HSE06 gives Mo5V3 in Im-3m a density of states within about 0.4 eV of the Fermi level of 0.511 states/eV per atom.
PBEsol gives P substituting for S (P_S) in GaCu2AgS4 in I-42m (1-in-16 replacement) a density of states within about 0.4 eV of the Fermi level of 0.560 states/eV per atom.
PBEsol+SOC predicts that Mn substituting for Cu (Mn_Cu) in CuAg5 in P-3m1 (1-in-4 replacement) has a density of states within about 0.4 eV of the Fermi level of 0.331 states/eV per atom, a net spin moment of the cell of 4.409 μB, a largest spin moment on one atom of 4.031 μB and a largest orbital moment on one atom, in size of 0.005 μB.
PBEsol+SOC predicts that Ru substituting for Rh (Ru_Rh) in Al4Co3Rh in P4/mmm (1-in-4 replacement) has a density of states within about 0.4 eV of the Fermi level of 0.419 states/eV per atom.
WC predicts that a neutral B interstitial in ScHf6N8 in Fm-3m (60-atom cell) (remark: doubtful) has a density of states within about 0.4 eV of the Fermi level of 0.180 states/eV per atom.
PBEsol predicts that Ag substituting for Ru (site 2 of 3) in Ru5Rh2Al7 in P2/m (1 in 10) has a density of states within about 0.4 eV of the Fermi level of 0.519 states/eV per atom.
PBEsol gives P substituting for N (P_N) (site 2 of 3) in VTi3CN3 in R3m (1-in-12 replacement) a density of states within about 0.4 eV of the Fermi level of 0.394 states/eV per atom.
r2SCAN+rVV10 gives Ge substituting for As (site 3 of 5) in Mo4P3As5 in Cm (1 in 15) a density of states within about 0.4 eV of the Fermi level of 0.306 states/eV per atom.
v2-sregTM gives Mg substituting for Ti (13-fold site) in Ti3FeIr2 in P4/mmm (16.7% Mg) a density of states within about 0.4 eV of the Fermi level of 0.649 states/eV per atom.
PBEsol predicts that Fe substituting for Ru (Fe_Ru) (site 4 of 4) in CoRu7 in P-6m2 (3.57% Fe doping) (remark: doubtful) has a density of states within about 0.4 eV of the Fermi level of 0.924 states/eV per atom and a net spin moment of the cell of 5.775 μB.
LDA predicts that neutral C at an interstitial site (C_i) in Sn2Ir2Zn in P-3m1 (30-atom supercell) has a density of states within about 0.4 eV of the Fermi level of 0.321 states/eV per atom.
PBEsol predicts that Ta substituting for Ca (Ta_Ca) in GaCaSrSi in Amm2 (1-in-7 replacement) (remark: doubtful: it relaxed to a cell whose proportions differ from the given one's by over 8%) has a density of states within about 0.4 eV of the Fermi level of 0.518 states/eV per atom.
HSEsol gives Bi substituting for Si (Bi_Si) (next to 1 Co, 7 Sc and 1 Si) in CoSc2Si2 in C2/m (12.5% Bi doping) a density of states within about 0.4 eV of the Fermi level of 0.427 states/eV per atom.
MS-B86bl gives Se substituting for S (Se_S) (site 1 of 3) in a sheet of Nb2FeS6 (1-in-18 replacement) a density of states within about 0.4 eV of the Fermi level of 0.190 states/eV per atom, a spin polarisation near the Fermi level of -24.76 %, a net spin moment of the cell of 6.867 μB and a largest spin moment on one atom of 2.310 μB.
PBEsol gives Zn substituting for In in HfPdAgIn in F-43m (1 in 8) a density of states within about 0.4 eV of the Fermi level of 0.422 states/eV per atom.
r2SCAN+SOC gives RhPdSrGe2 in P4/nmm a density of states within about 0.4 eV of the Fermi level of 0.415 states/eV per atom.